Calculated properties

## Ce3TlC (Pm-3m)
r2SCAN results
magnetic moment per atom: 0.52 Bohr magnetons per atom

## monoclinic Na3ScBr6 (#14)
PBE results
magnetic moment per atom: 0.00 Bohr magnetons per atom

## hexagonal Mg7Ag (#187)
r2SCAN results
magnetic moment per atom: 0.00 Bohr magnetons per atom

## tetragonal CsAgSe (#129)
r2SCAN results
magnetic moment per atom: 0.00 Bohr magnetons per atom

## TlCuMn2Te4 (Imm2)
r2SCAN+rVV10 results
magnetic moment per atom: 1.03 Bohr magnetons per atom

## FeF3 (P6322)
r2SCAN results
magnetic moment per atom: 0.00 Bohr magnetons per atom

## orthorhombic Cs4CoO2I2 (#71)
r2SCAN+rVV10 results
magnetic moment per atom: 0.00 Bohr magnetons per atom

## Li2BaPd (P4/nmm)
PBE results
magnetic moment per atom: 0.00 Bohr magnetons per atom

## rhombohedral Cs2LiV3F12 (#166)
r2SCAN+U results
remark: the magnetic order is undecided
magnetic moment per atom: 0.33 Bohr magnetons per atom

## orthorhombic NaBa2O (#67)
HSE06 results
magnetic moment per atom: 0.00 Bohr magnetons per atom

## cubic Cs2NaSb (#216)
r2SCAN+rVV10 results
magnetic moment per atom: 0.00 Bohr magnetons per atom

## trigonal GeAs4Te7 (#156)
optB86b-vdW results
magnetic moment per atom: 0.00 Bohr magnetons per atom

## cubic EuYB2O6 (#225)
r2SCAN results
magnetic moment per atom: 0.60 Bohr magnetons per atom

## rhombohedral Cs2SrCeCl6 (#166)
r2SCAN results
magnetic moment per atom: 0.19 Bohr magnetons per atom

## cubic VOs (#221)
r2SCAN results
magnetic moment per atom: 0.37 Bohr magnetons per atom

## tetragonal KCrS (#129)
r2SCAN results
magnetic moment per atom: 0.00 Bohr magnetons per atom

## orthorhombic CsV2F7 (#63)
r2SCAN+rVV10 results
magnetic moment per atom: 0.00 Bohr magnetons per atom

## trigonal rhodium monotelluride (#164)
r2SCAN+D4 results
magnetic moment per atom: 0.00 Bohr magnetons per atom

## Cd3AsI3 (Amm2)
r2SCAN+rVV10 results
magnetic moment per atom: 0.00 Bohr magnetons per atom

## hexagonal Os2SiB2 (#194)
r2SCAN results
magnetic moment per atom: 0.00 Bohr magnetons per atom

## tetragonal Cs2Eu2OTe2 (#139)
r2SCAN+rVV10 results
remark: the magnetic order is undecided
magnetic moment per atom: 2.00 Bohr magnetons per atom

## CeNi3Cd2 (R3m)
r2SCAN results
remark: the magnetic order is undecided
magnetic moment per atom: 0.00 Bohr magnetons per atom

## cubic Li2LuAg (#225)
r2SCAN results
magnetic moment per atom: 0.21 Bohr magnetons per atom

## zinc-blende ZnS (#216)
r2SCANh results
magnetic moment per atom: 0.00 Bohr magnetons per atom